Simulation summary

compound	space group	method	remark	result	experiment
Ni$_{4}$BC	P4/mmm	PET-OMat-S (machine-learned potential)	-	C$_{44}$ 27.78 GPa; Poisson's ratio (Voigt–Reuss–Hill average) 0.359	-
CdInAsS	R3m	PET-OMAD-S (machine-learned potential)	-	C$_{44}$ 17.33 GPa; Poisson's ratio (Voigt–Reuss–Hill average) 0.332; polycrystalline longitudinal elastic wave velocity v$_{l}$ 4.008 km/s; v$_{t}$ (polycrystal) 2.009 km/s; Debye temperature derived from elastic moduli 224.7 K	-
ReFePd	P3m1	PET-OMat-S (machine-learned potential)	not the ground state	C$_{44}$ 92.64 GPa; Poisson's ratio (Voigt–Reuss–Hill average) 0.257; polycrystalline longitudinal elastic wave velocity v$_{l}$ 4.819 km/s; v$_{t}$ (polycrystal) 2.755 km/s; Debye temperature derived from elastic moduli 382.3 K	-
Cd$_{4}$Hg$_{2}$SSe$_{5}$	P3m1	PBEsol	-	C$_{44}$ 12.55 GPa; Poisson's ratio (Voigt–Reuss–Hill average) 0.373; polycrystalline longitudinal elastic wave velocity v$_{l}$ 3.368 km/s; v$_{t}$ (polycrystal) 1.516 km/s; Debye temperature derived from elastic moduli 168.0 K	-
TiFe$_{4}$Pd	F-43m	PBEsol	doubtful	C$_{44}$ 125.2 GPa; maximum site-projected spin moment 1.808 Bohr magnetons; Poisson's ratio (Voigt–Reuss–Hill average) 0.257; polycrystalline longitudinal elastic wave velocity v$_{l}$ 6.061 km/s; v$_{t}$ (polycrystal) 3.466 km/s; Debye temperature derived from elastic moduli 499.1 K	-
ZrTe$_{4}$	P4/mcc	PET-OMAD-S (machine-learned potential)	-	C$_{44}$ 13.81 GPa; Poisson's ratio (Voigt–Reuss–Hill average) 0.209; polycrystalline longitudinal elastic wave velocity v$_{l}$ 3.070 km/s; v$_{t}$ (polycrystal) 1.861 km/s; Debye temperature derived from elastic moduli 195.6 K	-
t-HfO$_{2}$	-	PET-OMAD-S (machine-learned potential)	-	C$_{44}$ 28.44 GPa; Poisson's ratio (Voigt–Reuss–Hill average) 0.323	HfO2 (phase not stated): Poisson's ratio 0.25 (bulk value)
ScPdP	F-43m	WC	-	C$_{44}$ 61.97 GPa; Poisson's ratio (Voigt–Reuss–Hill average) 0.353; polycrystalline longitudinal elastic wave velocity v$_{l}$ 5.678 km/s; v$_{t}$ (polycrystal) 2.704 km/s; Debye temperature derived from elastic moduli 349.2 K	-
CsNa$_{2}$ScCl$_{6}$	R3	PET-OMAD-S (machine-learned potential)	-	C$_{44}$ 7.82 GPa; Poisson's ratio (Voigt–Reuss–Hill average) 0.291; polycrystalline longitudinal elastic wave velocity v$_{l}$ 3.185 km/s; v$_{t}$ (polycrystal) 1.728 km/s; Debye temperature derived from elastic moduli 189.2 K	-
rhombohedral sodium silver thallium bromide Na2AgTlBr6	R3, No. 146	PBEsol	-	C$_{44}$ 7.34 GPa; max. Γ phonon freq. (computed cell) 153.5 cm⁻¹; Poisson's ratio (Voigt–Reuss–Hill average) 0.381; polycrystalline longitudinal elastic wave velocity v$_{l}$ 2.698 km/s; v$_{t}$ (polycrystal) 1.185 km/s; Debye temperature derived from elastic moduli 129.7 K	-
Ti$_{2}$Ru$_{3}$PtAl$_{2}$	P4/mmm	PET-OMAD-S (machine-learned potential)	-	C$_{44}$ 92.37 GPa; Poisson's ratio (Voigt–Reuss–Hill average) 0.282; polycrystalline longitudinal elastic wave velocity v$_{l}$ 5.931 km/s; v$_{t}$ (polycrystal) 3.266 km/s; Debye temperature derived from elastic moduli 451.3 K	-
HfCd	P4/nmm	PET-OMAD-S (machine-learned potential)	-	C$_{44}$ 61.98 GPa; Poisson's ratio (Voigt–Reuss–Hill average) 0.275; polycrystalline longitudinal elastic wave velocity v$_{l}$ 3.478 km/s; v$_{t}$ (polycrystal) 1.939 km/s; Debye temperature derived from elastic moduli 234.2 K	-
Cs$_{4}$SeTe	P4/mmm	PET-MAD-S 1.6 (machine-learned potential)	-	C$_{44}$ 2.12 GPa; Poisson's ratio (Voigt–Reuss–Hill average) 0.350; polycrystalline longitudinal elastic wave velocity v$_{l}$ 2.129 km/s; v$_{t}$ (polycrystal) 1.024 km/s; Debye temperature derived from elastic moduli 90.27 K	-
VCo$_{3}$Si$_{4}$	R3	PET-OMat-S (machine-learned potential)	-	C$_{44}$ 92.98 GPa; Poisson's ratio (Voigt–Reuss–Hill average) 0.293; polycrystalline longitudinal elastic wave velocity v$_{l}$ 7.085 km/s; v$_{t}$ (polycrystal) 3.831 km/s; Debye temperature derived from elastic moduli 561.5 K	-
HfZr$_{3}$Cu$_{2}$	P4mm	PET-OMAD-S (machine-learned potential)	-	C$_{44}$ 59.84 GPa; Poisson's ratio (Voigt–Reuss–Hill average) 0.339; polycrystalline longitudinal elastic wave velocity v$_{l}$ 4.292 km/s; v$_{t}$ (polycrystal) 2.118 km/s; Debye temperature derived from elastic moduli 267.2 K	-
Ru$_{3}$CuAl$_{4}$	P4/mmm	PET-OMAD-S (machine-learned potential)	-	C$_{44}$ 114.7 GPa; Poisson's ratio (Voigt–Reuss–Hill average) 0.280; polycrystalline longitudinal elastic wave velocity v$_{l}$ 6.350 km/s; v$_{t}$ (polycrystal) 3.509 km/s; Debye temperature derived from elastic moduli 494.4 K	-
Li$_{4}$BaAs$_{2}$	R-3m	PET-OMAD-S (machine-learned potential)	-	C$_{44}$ 23.31 GPa; Poisson's ratio (Voigt–Reuss–Hill average) 0.182; polycrystalline longitudinal elastic wave velocity v$_{l}$ 4.444 km/s; v$_{t}$ (polycrystal) 2.771 km/s; Debye temperature derived from elastic moduli 334.0 K	-
Ta$_{2}$NbWC$_{2}$	P3m1	MACE-MPA-0 (machine-learned potential)	-	C$_{44}$ 65.68 GPa; Poisson's ratio (Voigt–Reuss–Hill average) 0.335; polycrystalline longitudinal elastic wave velocity v$_{l}$ 5.229 km/s; v$_{t}$ (polycrystal) 2.605 km/s; Debye temperature derived from elastic moduli 364.8 K	-
TiRhCuGa	F-43m	BEEF-vdW	-	C$_{44}$ 72.88 GPa; Poisson's ratio (Voigt–Reuss–Hill average) 0.397	-
TaNb$_{2}$Ru	F-43m	PBEsol	-	C$_{44}$ 79.97 GPa; unscreened plasma energy averaged over polarisation directions 5.863 eV; direction-averaged ρλ 9.498 10⁻¹⁶ Ω m²; Poisson's ratio (Voigt–Reuss–Hill average) 0.316; polycrystalline longitudinal elastic wave velocity v$_{l}$ 5.491 km/s; v$_{t}$ (polycrystal) 2.850 km/s	-
TiNi$_{2}$Si	P6$_{3}$/mmc	PET-OMat-S (machine-learned potential)	-	C$_{44}$ 85.28 GPa; Poisson's ratio (Voigt–Reuss–Hill average) 0.282; polycrystalline longitudinal elastic wave velocity v$_{l}$ 6.987 km/s; v$_{t}$ (polycrystal) 3.851 km/s; Debye temperature derived from elastic moduli 549.5 K	-
KNa$_{2}$Au$_{3}$Sb$_{2}$	R-3m	PET-OMAD-S (machine-learned potential)	-	C$_{44}$ 18.35 GPa; max. Γ phonon freq. (computed cell) 198.9 cm⁻¹; Poisson's ratio (Voigt–Reuss–Hill average) 0.289; polycrystalline longitudinal elastic wave velocity v$_{l}$ 2.561 km/s; v$_{t}$ (polycrystal) 1.395 km/s; Debye temperature derived from elastic moduli 157.2 K	-
Ga$_{5}$As$_{4}$Sb	R3m	PET-OMAD-S (machine-learned potential)	-	C$_{44}$ 30.81 GPa; Poisson's ratio (Voigt–Reuss–Hill average) 0.250; empirical Vickers hardness estimate 5.254 GPa; polycrystalline longitudinal elastic wave velocity v$_{l}$ 4.411 km/s; v$_{t}$ (polycrystal) 2.546 km/s; Debye temperature derived from elastic moduli 292.5 K	-
W$_{3}$Rh	Fm-3m	PBEsol	-	C$_{44}$ 136.1 GPa; unscreened plasma energy averaged over polarisation directions 5.352 eV; direction-averaged ρλ 6.832 10⁻¹⁶ Ω m²; Poisson's ratio (Voigt–Reuss–Hill average) 0.426	-
LaY$_{3}$	P-6m2	SevenNet-l3i5 (machine-learned potential)	-	C$_{44}$ 11.36 GPa; Poisson's ratio (Voigt–Reuss–Hill average) 0.352; polycrystalline longitudinal elastic wave velocity v$_{l}$ 3.239 km/s; v$_{t}$ (polycrystal) 1.549 km/s; Debye temperature derived from elastic moduli 160.4 K	-
TeAsF	P3m1	PET-MAD-S 1.6+D3(BJ) (machine-learned potential)	doubtful: it relaxed to a cell whose proportions differ from the given one's by over 8%	C$_{44}$ 23.03 GPa; Poisson's ratio (Voigt–Reuss–Hill average) 0.301	-
K2MgZnAs2	P-4m2	PET-OMAD-S (machine-learned potential)	-	C$_{44}$ 14.52 GPa; Poisson's ratio (Voigt–Reuss–Hill average) 0.232; polycrystalline longitudinal elastic wave velocity v$_{l}$ 3.899 km/s; v$_{t}$ (polycrystal) 2.303 km/s; Debye temperature derived from elastic moduli 260.4 K	-
Ta3Te4	P63/m	PET-MAD-S 1.6 (machine-learned potential)	-	C$_{44}$ 61.09 GPa; Poisson's ratio (Voigt–Reuss–Hill average) 0.242; polycrystalline longitudinal elastic wave velocity v$_{l}$ 3.449 km/s; v$_{t}$ (polycrystal) 2.011 km/s; Debye temperature derived from elastic moduli 224.5 K	-
Ca$_{4}$BiTe$_{2}$Br	I4/mmm	PET-OMat-S (machine-learned potential)	-	C$_{44}$ 15.71 GPa; Poisson's ratio (Voigt–Reuss–Hill average) 0.239; polycrystalline longitudinal elastic wave velocity v$_{l}$ 3.612 km/s; v$_{t}$ (polycrystal) 2.115 km/s; Debye temperature derived from elastic moduli 218.2 K	-
Ni$_{6}$Ga$_{4}$MgAl	I4/mmm	MACE-MPA-0 (machine-learned potential)	-	C$_{44}$ 81.78 GPa; Poisson's ratio (Voigt–Reuss–Hill average) 0.365; polycrystalline longitudinal elastic wave velocity v$_{l}$ 5.168 km/s; v$_{t}$ (polycrystal) 2.384 km/s; Debye temperature derived from elastic moduli 343.5 K	-
Rb$_{2}$CdZnP$_{2}$	P-6m2	PET-MAD-S 1.6+D3(BJ) (machine-learned potential)	-	C$_{44}$ 17.93 GPa; Poisson's ratio (Voigt–Reuss–Hill average) 0.223; polycrystalline longitudinal elastic wave velocity v$_{l}$ 4.231 km/s; v$_{t}$ (polycrystal) 2.526 km/s; Debye temperature derived from elastic moduli 275.7 K	-
Mn$_{2}$FeIn	F-43m	HSE06	not the ground state	C$_{44}$ 81.15 GPa; maximum site-projected spin moment 4.418 Bohr magnetons; Poisson's ratio (Voigt–Reuss–Hill average) 0.297	-